Calculated properties

At the r2SCAN on r2SCAN+rVV10 geometries level, a surface Ir atom (bonded to 9 Ir, and to C of the adsorbate; 0.1 Å above the adsorbate-free surface's top heavy atom; one of 2 alike) beside intact adsorbed benzene on bare Ir(111) (coverage 0.98 per nm²) shows a Bader charge of Ir (ground state) of 0.04 e and a Bader charge of Ir (with the core hole, counting its charge) of -0.13 e.